Calculations on C6H6ClO2PSn (space group No. 2) with r2SCAN+rVV10 yield an elastic shear modulus of 6.8 GPa, a modulus of elasticity of 17.6 GPa, a Poisson's ratio (μ) of 0.31, a calculated density of 2.39 g cm⁻³, an incompressibility K of 13.8 GPa and a universal anisotropy factor AU of 3.5. Calculations on AgFe(SeO3)2 (space group No. 33) with r2SCAN+U yield an electron band mass of 17.00 m_e. Calculations on C18H10N2O (space group No. 2) with r2SCAN+rVV10 yield a hole effective mass at 6° from the b axis of 1.2 m_e, a hole effective mass at 6 degrees from the crystallographic a direction of 3.1 m_e and an effective hole mass along a direction tilted 7° from the normal to the a–b plane of 10 m_e. Calculations on CoNi3Ge2 (space group No. 2) with r²SCAN yield a plasma frequency of 2.06 eV, an RMS Fermi velocity of 2.35 ×10⁵ m/s, a bulk resistivity × electron mean free path of 29.6 ×10⁻¹⁶ Ω m², a smallest principal plasma frequency of 1.96 eV, a maximum Drude plasma frequency of 2.17 eV and a ρλ product along the best axis of 26.3 ×10⁻¹⁶ Ω m². With r²SCAN, we obtain for NaLiCeF6 (space group P-31c) a volume per atom of 14 Å3/atom. With r²SCAN, we obtain for Sr3GaAlSn2 (space group No. 44) (remark: metallic, and in good metals electrons carry most of the heat) a K/G of 1.38, a longitudinal sound velocity of 4.16 km/s, a transverse speed of sound of 2.53 km/s, a mean acoustic wave velocity of 2.79 km/s, a T_Debye of 263 K and a lower limit of lattice thermal conductivity of 0.51 W/m·K. With r2SCAN shifted to the HSE06 gap, we obtain for LuCrPoO6 (space group No. 163) a theoretical blueshift of the absorption onset from the bandgap of 0.17 eV, a direct absorption onset at α = 10 μm⁻¹ of 2.20 eV, an α_dir(589 nm) of 4.2 per μm and a maximum theoretical PV efficiency for a 0.5-micrometer-thick absorber (direct absorption only) of 20.0 %. With r²SCAN, we obtain for PbScO2F (space group No. 99) a density of states effective mass for electrons of 0.39 m_e, an effective conduction band density of states (300 K) of 6.1e+18 per cm³, an energy separation to the next conduction band of 1.33 eV, a mh of 1.2 m_e, a hole density-of-states effective mass of 3.0 m_e and a Nv at 300 K of 1.3e+20 per cm³. With r²SCAN, we obtain for ScRh2Si3 (space group No. 139) a resistivity–mean free path product along the worst axis of 79.0 ×10⁻¹⁶ Ω m². Calculations on Sr3Pd2Ag2Ge4 (space group No. 71) with r²SCAN yield a principal EFG component Vzz at the Pd site of 5.16 ×10²¹ V/m², a (Vxx − Vyy)/Vzz at the Pd site of 0.02, a magnitude of CQ(Pd) of 82.3 MHz, a highest Pd NQR frequency of 24.7 MHz, a principal EFG component Vzz at the Ag site of 14.6 ×10²¹ V/m² and a (Vxx − Vyy)/Vzz at the Ag site of 0.21. With r2SCAN+rVV10 shifted to the HSE06 gap, we obtain for C10H18CdO9 (space group No. 15) a direct absorption onset at α = 1 μm⁻¹ of 5.16 eV, a theoretical blueshift of the absorption onset from the bandgap of 0.04 eV, a direct absorption onset at α = 10 μm⁻¹ of 5.22 eV, an α_dir(589 nm) of 0.00 per μm and a maximum theoretical PV efficiency for a 0.5-micrometer-thick absorber (direct absorption only) of 0.0 %. Calculations on La2AuAl3 (space group No. 194) with r²SCAN yield a second-order elastic constant C11 of 146 GPa, a second-order elastic constant C12 of 45.7 GPa, a second-order elastic constant C13 of 52.1 GPa, a second-order elastic constant C33 of 131 GPa and a second-order elastic constant C44 of 44.0 GPa. With r²SCAN, we obtain for Sr3LaAl3TaO12 (space group No. 38) a magnitude of CQ(Ta) of 342 MHz and a highest Ta NQR frequency of 69.7 MHz. Calculations on CaPtBi2 (space group No. 129) with r2SCAN+rVV10 yield a reflectivity at 450 nm of 47 %, a reflectivity at 550 nm of 67 %, a reflectivity at 633 nm of 71 % and a reflectivity at 650 nm of 71 %. With r²SCAN, we obtain for Ca2Mg3Au2Al (space group No. 8) a color coordinate L* of 82, a CIELAB red-green coordinate a* of 2, a CIE b* of -2 and a chroma in the CIE L*a*b* colour space of 2. With r2SCAN+U, we obtain for NaVF4 (space group No. 14) a number of electrons in occupied 3d states per V atom of 2.9, an occupied V 3d band centre relative to the VBM of -2.34 eV, a number of electrons in occupied 2p states per F atom of 5.7 and an occupied F 2p band centre relative to the VBM of -4.72 eV.